Computed values

At the PBE0@PBE level, the Ba2HF3 (11-20) surface (space group No. 160) (8.7 Å slab) shows a calculated E_g (direct) of 4.903 eV.
At the r2SCAN meta-GGA level, a Zn substitutional on Al (Zn_Al) in AlCu (space group No. 166) (1-in-16 replacement) (remark: doubtful: it includes the strain energy of another functional's geometry) shows an energy of substitution of 0.17 eV.
At the PBE+D3 level, the Cd2PI (11-20) surface (space group No. 160) (8.7 Å slab) shows an EA of 3.69 eV.
According to DFT (PBEsol), SnPb3CGe3 (space group No. 38) has an average volume per atom of 27.1 A^3/atom.
At the HSE06 hybrid DFT level, BiSc2N3 (space group No. 71) shows a calculated electronic band gap of 1.17 eV.
According to PBE+D3(BJ), CuSn3O4 (space group No. 25) has a ΔH_f of -1.07 eV per atom.
According to DFT (PBEsol), YSc3In2N6 (space group No. 12) has a ΔH_f of -1.23 eV per atom.
At the DFT (PBEsol) level, a Bi substitutional on Te (Bi_Te) in Ge4TeSe3 (space group No. 160) (1-in-4 replacement) shows an energy of substitution of 0.99 eV.
At the r2SCAN meta-GGA level, V substituting for W in scheelite SrWO4 (space group I41/a) (1 in 4) shows a total magnetic moment per cell of 0.999 μB and a largest on-site spin moment of 0.222 μB.
At the PW91 level, the Hf2ZrTi2N5 (110) surface (space group No. 139) (4.4 Å slab) shows an electron work function of 1.98 eV.
According to DFT (PBEsol), a neutral vacant O site (Va_O) (site 1 of 4) in Cd2MoWO8 (space group No. 3) (24-atom simulation cell, with respect to the elemental phases) has a formation energy of 3.98 eV.
According to DFT (PBE), NbW2Si6 (space group No. 12) has an average volume per atom of 14.0 A^3/atom.
According to PET-OMAD-S (machine-learned potential), the ScAlN2 (110) surface (space group No. 123) (4.3 Å slab) has a surface energy of 1.21 J m-2.
At the PBE+D3 level, cubic mercuric telluride (space group No. 216) (remark: doubtful) shows a polycrystalline longitudinal sound velocity of 2.595 km/s, a polycrystalline transverse sound velocity of 1.102 km/s and a θ_D^el of 112.6 K. Experimentally, it has a longitudinal speed of sound of 2.76 km/s (298 K) and a Debye temperature of 141.5 K.
At the DFT (PBE) level, the (110) face of Rb2NiF6 (rubidium hexafluoronickelate(IV)) (space group No. 225) (11.9 Å slab) shows an EA of 6.23 eV.
According to r2SCAN meta-GGA, SnSi3 (space group No. 42) has a θ_D^el of 391.3 K.